First-principles data

At the transition-state theory on r2SCAN+rVV10 level, the reaction Si-O + NH3 → Si-NH2 + H-O of one molecule with one Si-O bond in amorphous La2Si2O7 (at one 1.71 Å bond picked as typical, with the attacked Si bonded to 4 O, and the leaving O to 2 Si and 1 La at angles of 88° and 127° to the bond) (remark: not checked against measurements; a learned potential made the glass; other bonds change too; the search is unsure in glasses with a metal; the highest of 2 saddles; rough, as the saddle's unstable mode wasn't resolved; includes a lasting rearrangement of the glass; a higher saddle may lie on the way; no tunnelling or back reaction) shows a log10 of the reaction rate per bond in s⁻¹ at 400 °C, in equilibrium with the gas at 1 bar of -10.7 and a log10 of the reaction rate per bond in s⁻¹ at 900 °C, in equilibrium with the gas at 1 bar of -4.0.

At the transition-state theory on r2SCAN+rVV10 level, the reaction Si-H + CH3OH → Si-OCH3 + H2 of one molecule with one Si-H bond in hydrogenated amorphous Si network (H12Si108) in which 10% of the atoms are H (at one 1.5 Å bond picked for a low transition state, with the attacked Si bonded to H at 1.50, Si at 2.32, Si at 2.36 and Si at 2.37 Å, and the leaving H to 1 Si) (remark: not checked against measurements; a learned potential made the glass; other bonds change too; some cells of the glass have a lower form; no tunnelling or back reaction) shows a log10 of the reaction rate per bond in s⁻¹ at 400 °C, in equilibrium with the gas at 1 bar of -4.8 and a log10 of the reaction rate per bond in s⁻¹ at 900 °C, in equilibrium with the gas at 1 bar of -0.7.

According to transition-state theory on r2SCAN+rVV10, the reaction Y-O + NH3 → Y-NH2 + H-O of one molecule with one Y-O bond in Y2O3 in the amorphous state (at one 2.21 Å bond picked as typical, with the attacked Y bonded to 6 O, and the leaving O to 4 Y at angles of 94°, 106° and 132° to the bond) (remark: not checked against measurements; a learned potential made the glass; other bonds change too; the search is unsure in glasses with a metal; the highest of 2 saddles; the attacked bond doesn't fully break; includes a lasting rearrangement of the glass; no tunnelling or back reaction) has a log10 of the reaction rate per bond in s⁻¹ at 400 °C, in equilibrium with the gas at 1 bar of -10.1 and a log10 of the reaction rate per bond in s⁻¹ at 900 °C, in equilibrium with the gas at 1 bar of -3.6.

According to transition-state theory on r2SCAN+rVV10, the reaction Ga-O + CH3OH → Ga-OCH3 + H-O of one molecule with one Ga-O bond in InGaZnO4 in the amorphous state (at one 1.84 Å bond picked for a low product, with the attacked Ga bonded to 4 O, and the leaving O to 2 Ga and 1 Zn at angles of 111° and 123° to the bond) (remark: not checked against measurements; a learned potential made the glass; other bonds change too; the search is unsure in glasses with a metal; rough, as the saddle's unstable mode wasn't resolved; no tunnelling or back reaction) has a log10 of the reaction rate per bond in s⁻¹ at 400 °C, in equilibrium with the gas at 1 bar of -5.9 and a log10 of the reaction rate per bond in s⁻¹ at 900 °C, in equilibrium with the gas at 1 bar of -1.9.

At the transition-state theory on r2SCAN+rVV10 level, the reaction Nb-O + H2 → Nb-H + H-O of one molecule with one Nb-O bond in Nb2O5 in the amorphous state (at one 3.99 Å bond picked for a low transition state, with the attacked Nb bonded to 6 O, and the leaving O to 2 Nb at angles of 55° and 167° to the bond) (remark: not checked against measurements; a learned potential made the glass; other bonds change too; the search is unsure in glasses with a metal; reducing the cations instead may be far more favourable; the attacked bond doesn't fully break; counted from a lower form of the glass; no tunnelling or back reaction) shows a log10 of the reaction rate per bond in s⁻¹ at 400 °C, in equilibrium with the gas at 1 bar of 1.6 and a log10 of the reaction rate per bond in s⁻¹ at 900 °C, in equilibrium with the gas at 1 bar of 3.8.

According to transition-state theory on r2SCAN+rVV10, the reaction Si-O + HCl → Si-Cl + H-O of one molecule with one Si-O bond in amorphous Al2SiO5 (at one 1.63 Å bond picked as typical, with the attacked Si bonded to 4 O, and the leaving O to 2 Si at an angle of 137° to the bond) (remark: not checked against measurements; a learned potential made the glass; other bonds change too; the search is unsure in glasses with a metal; includes a lasting rearrangement of the glass; no tunnelling or back reaction) has a log10 of the reaction rate per bond in s⁻¹ at 400 °C, in equilibrium with the gas at 1 bar of -9.1 and a log10 of the reaction rate per bond in s⁻¹ at 900 °C, in equilibrium with the gas at 1 bar of -3.0.

According to transition-state theory on r2SCAN+rVV10, the reaction Al-O + NH3 → Al-NH2 + H-O of one molecule with one Al-O bond in LaAlO3 in the amorphous state (at one 1.81 Å bond picked as typical, with the attacked Al bonded to 4 O, and the leaving O to 2 Al and 2 La at angles of 94°, 97° and 158° to the bond) (remark: not checked against measurements; a learned potential made the glass; other bonds change too; the search is unsure in glasses with a metal; rough, as the saddle's unstable mode wasn't resolved; the attacked bond doesn't fully break; no tunnelling or back reaction) has a log10 of the reaction rate per bond in s⁻¹ at 400 °C, in equilibrium with the gas at 1 bar of -11.9 and a log10 of the reaction rate per bond in s⁻¹ at 900 °C, in equilibrium with the gas at 1 bar of -4.8.